r2SCAN ΔSCF on r2SCAN+rVV10 geometries run on (0001) surface of α-quartz (SiO2) with 9.7 geminal silanol groups per nm², N atom (in C12H31N4W; bonded to C and W; N-C 1.43 Å, N-W 1.76 Å) of reacted W(NtBu)2(NMe2)2 (turned into C12H31N4W (with H from the slab, on O)), adsorbate coverage of 0.70 per nm² (remark: its lab check passed, but had no case like this; other products may be lower) finished: N 1s XPS binding energy referred to the vacuum level of the surface before adsorption and calibrated to a single measured peak = 402.06 eV
r2SCAN ΔSCF on r2SCAN+rVV10 geometries run on gaseous acetonitrile (MeCN), N atom (bonded to C), isolated molecule finished: E_B(N 1s) (E_vac = 0, calibrated to one experimental line) = 405.28 eV, XPS chemical shift of N 1s vs. N bonded to 3 H in NH3(g) = -0.24 eV, N 1s CLS in the initial-state approximation, relative to N bonded to 3 H in an isolated NH3 molecule = 0.45 eV, N 1s core-level shift minus its initial-state part, relative to N bonded to 3 H in gas-phase NH3 = -0.69 eV
PBEsol ΔSCF on r2SCAN+rVV10 geometries run on amorphous InGaZnO4 with 6.9 OH groups/nm², N atom (bonded to 2 C, and to Zn of the surface) of intact adsorbed pyridine, adsorbate coverage of 0.86 per nm² (remark: its lab check passed, but had no case like this; one small patch, and a learned potential made the glass; the surface is metastable, as it has a lower form; a bond of the surface opens) finished: N 1s XPS binding energy referred to the vacuum level of the surface before adsorption and calibrated to a single measured peak = 404.67 eV
RPBE ΔSCF on r2SCAN+rVV10 geometries run on bare cubic TaN(100), distorted, N atom (in C3H10NSi; bonded to H and Si, and to Ta of the surface) of reacted SiMe3(NHSiMe3) (split into C3H10NSi (on Ta) and C3H9Si (on Ta)), coverage 0.65 per nm² (remark: its lab check passed, but had no case like this; the thin slab distorts; the surface is metastable, as it has a lower form; the slab is probably too thin, so it may be 0.4 eV off; other products may be lower) finished: E_B(N 1s) (E_F = 0, calibrated to one experimental line) = 397.26 eV, ΔBE(N 1s) vs. the substrate peak = -1.19 eV
PBEsol ΔSCF on r2SCAN+rVV10 geometries run on bare (110) face of RuAl, N atom (in C4H12N2Si; bonded to 2 C and Si, and to Al of the surface) of reacted SiH2(NMe2)2 (split into C4H12N2Si (on Al and Ru) and 2 × H (on Ru)), adsorbate coverage of 1.00 per nm² (remark: its lab check passed, but had no case like this; other products may be lower) finished: E_B(N 1s) (E_F = 0, calibrated to one experimental line) = 398.77 eV
r2SCAN ΔSCF on r2SCAN+rVV10 geometries run on gaseous methylhydrazine (MeNHNH2), N atom (bonded to 2 H and N), isolated-molecule calculation finished: E_B(N 1s) (E_vac = 0, calibrated to one experimental line) = 405.69 eV, XPS chemical shift of N 1s vs. N bonded to 3 H in NH3(g) = 0.17 eV, N 1s CLS in the initial-state approximation, relative to N bonded to 3 H in an isolated NH3 molecule = 0.77 eV, N 1s core-level shift minus its initial-state part, relative to N bonded to 3 H in gas-phase NH3 = -0.60 eV
r2SCAN ΔSCF on r2SCAN+rVV10 geometries run on amorphous Si3N4 slab terminated by NH2 (4.3 nm⁻²) and NH (4.3 nm⁻²), surface N atom (bonded to 3 Si, and to Hf of the adsorbate; 1.4 Å below the adsorbate-free surface's top heavy atom) beside reacted HfI4 (split into HfI3 (on N) and I (on Si)), adsorbate coverage of 0.86 per nm² (remark: its lab check passed, but had no case like this; one small patch, and a learned potential made the glass; the surface is metastable, as it has a lower form; other products may be lower) finished: N 1s XPS binding energy referred to the vacuum level of the surface before adsorption and calibrated to a single measured peak = 401.92 eV, ΔBE(N 1s) vs. the substrate peak = 0.90 eV, initial-state contribution to the N 1s core-level shift relative to the substrate peak = 1.35 eV, final-state component of the N 1s CLS (referenced to the substrate line) = -0.45 eV
r2SCAN ΔSCF on r2SCAN+rVV10 geometries run on NH2-terminated AlN(0001) with NH3 replacing NH2 on one in four of the top Al atoms, surface N atom (bonded to 3 H and Al; donating 3 H bonds to N; level with the surface's top heavy atom; one of 3 alike) (remark: its lab check passed, but had no case like this; the slab has an unscreened polarization field) finished: E_B(N 1s) (E_vac = 0, calibrated to one experimental line) = 403.39 eV, final-state component of the N 1s CLS (referenced to the substrate line) = 1.21 eV
r2SCAN ΔSCF on r2SCAN+rVV10 geometries run on clean Mo(110), N atom (bonded to 2 H and C, and to Mo of the surface) of intact adsorbed aniline, adsorbate coverage of 0.89 per nm² (remark: its lab check passed, but had no case like this) finished: E_B(N 1s) (E_F = 0, calibrated to one experimental line) = 400.53 eV
PBEsol ΔSCF on r2SCAN+rVV10 geometries run on bare Ge(100), with buckled dimers (p(2×2)), N atom (bonded to 2 C, and to Ge of the surface) of intact adsorbed pyridine, coverage 0.78 per nm² (remark: less sure, as electrons probably drifted into a level that the hole pulls down) finished: N 1s XPS binding energy referred to the vacuum level of the surface before adsorption and calibrated to a single measured peak = 405.01 eV
r2SCAN ΔSCF on r2SCAN+rVV10 geometries run on (2×1)-reconstructed Si(100) surface with one Si–NH2 and one Si–H per dimer, all Si–NH2 on the same side of the row, surface N atom (bonded to 2 H, and to Si of the adsorbate; donating an H bond to Cl, donating an H bond to N; 1.4 Å above the adsorbate-free surface's top heavy atom) beside reacted SiH2Cl2 (split into ClH4NSi (with NH2 from the slab, with no bond to the surface) and Cl (on Si)), adsorbate coverage of 0.85 per nm² (remark: its lab check passed, but had no case like this; other products may be lower) finished: N 1s XPS binding energy referred to the vacuum level of the surface before adsorption and calibrated to a single measured peak = 402.71 eV
r2SCAN ΔSCF run on amorphous Al2O3 between TiN(001) electrodes, N atom (bonded to 5 Ti at 2.03 to 2.15 Å; in the electrode's outer plane) in a stack (remark: atoms' shifts narrowly missed their lab check; one small model of the interface; the stack has a lower, rebuilt form) finished: E_B(N 1s) relative to E_F, calibrated to one measured peak = 396.84 eV, N 1s chemical shift from the mean binding energy in the electrode interior = -0.29 eV